First-principles data

| Compound | System | Method | log10(k_f/s⁻¹) at 200 °C, per site at unit coverages | log10(k_f/s⁻¹) at 300 °C, per site at unit coverages | log10(k_f/s⁻¹) at 400 °C, per site at unit coverages |
|---|---|---|---|---|---|
| reaction Ir(EtCp)(cod)* + O* → Ir(cyclo[CH2CH2CHCHCH2CHCHCH])(EtCp)* + OH* on Ir(100) | cod: 1,5-cyclooctadiene | harmonic transition-state theory on RPBE//rev-vdW-DF2 | 0.4 | 2.6 | 4.1 |